Relaxed structures from a DFT study of the aqueous oxidation of the Ge-Ge bond of GeH3-GeH3 (a cluster model of germanium) by H2SO5; 3 further explicit waters, its parts already together, one-step oxidation

They can include metastable forms and fragments. Learned potentials proposed many of the starting structures.

The reactants' complex (2 Ge, 14 H, 8 O and 1 S atoms, singlet), relaxed in B3LYP-D4 in a continuum of water:
25
pbc="F F F"
Ge 2.714 -0.063 -0.369
Ge 2.353 -0.782 -2.67
O -0.804 1.836 -0.205
O -0.911 1.319 -1.54
S -1.601 -0.198 -1.505
O -0.688 -1.013 -0.707
O -2.905 -0.027 -0.888
O -1.606 -0.491 -2.917
O -3.229 -0.27 1.899
O 0.575 1.112 2.768
O -0.766 -0.91 1.941
H 2.247 -1.123 0.646
H 1.943 1.246 -0.075
H 4.206 0.234 -0.109
H 3.708 -0.964 -3.385
H 1.538 0.269 -3.446
H 1.6 -2.124 -2.717
H -0.64 -0.983 0.948
H 1.258 1.345 2.117
H 0.125 1.622 0.025
H -1.769 -0.683 2.048
H -3.283 -0.178 0.922
H 0.009 1.9 2.827
H -3.847 -0.983 2.129
H -0.226 -0.094 2.262

The products' complex (2 Ge, 14 H, 8 O and 1 S atoms, singlet), relaxed in B3LYP-D4 in a continuum of water:
25
pbc="F F F"
Ge 2.596 -0.513 0.196
Ge 1.39 2.517 0.147
O 1.181 0.678 0.081
O -2.605 -0.713 1.033
S -1.466 -1.137 1.854
O -1.839 -1.484 3.211
O -0.652 -2.157 1.18
O -0.526 0.137 2.028
O -0.399 0.095 -1.882
O -0.81 -2.398 -1.53
O -2.543 1.128 -0.968
H 2.613 -0.993 1.651
H 2.24 -1.614 -0.806
H 3.846 0.289 -0.19
H 2.338 2.878 -1.003
H -0.039 3.033 -0.046
H 1.976 2.831 1.529
H 0.268 0.319 -1.144
H 0.071 0.296 1.229
H -0.554 -0.924 -1.814
H -1.277 0.548 -1.583
H -0.754 -2.41 -0.542
H -0.077 -2.952 -1.839
H -2.626 0.537 -0.179
H -2.351 2.01 -0.612

The products' complex (2 Ge, 14 H, 8 O and 1 S atoms, singlet), relaxed in B3LYP-D4 in a continuum of water:
25
pbc="F F F"
Ge 1.055 -2.316 -1.449
Ge 2.693 0.943 0.525
O -0.715 -1.629 -1.451
O 0.9 0.816 -0.02
S 0.225 1.796 -1.062
O -0.78 0.951 -1.729
O 1.277 2.26 -1.952
O -0.397 2.872 -0.292
O -0.926 -0.108 2.018
O -2.318 2.257 1.637
O -2.056 -2.072 0.624
H 1.772 -1.342 -2.378
H 1.493 -2.266 0.014
H 0.851 -3.723 -2.007
H 2.907 2.417 0.874
H 3.509 0.446 -0.667
H 2.67 -0.003 1.724
H -0.755 -0.625 -1.57
H -1.84 -2.924 1.035
H -1.512 0.686 1.979
H -0.209 0.116 1.393
H -1.678 -1.37 1.232
H -1.704 2.534 0.92
H -3.176 2.146 1.201
H -1.284 -1.862 -0.598
